Simulation summary

Formula  Symmetry  System  Functional  Remark  ΔE_sub [eV]
orthorhombic KMgTlSiTe4  I222  Ag replacing Mg, 1/4 substitution  HSE06  -  2.39
orthorhombic Cd3Zn2SeTe4  F222  Br replacing Te (next to 2 Cd and 2 Zn), 1/12 substitution  LDA  doubtful: it includes the strain energy of another functional's geometry  0.33